DFT results

r2SCAN meta-GGA gives hexagonal Mn₃N (112̄0) [P6̄m2] (6.4 Å thick film) (remark: doubtful) a work function φ of 3.76 eV.